First-principles data

ScInGaAlS6 (Cm) by PET-MAD-S 1.6 (machine-learned potential) (remark: doubtful: the cell and its end members may not have kept one structure) => ΔE_mix vs. Cm In2GaAlS6 and Cm Sc2GaAlS6 -16.18 meV per atom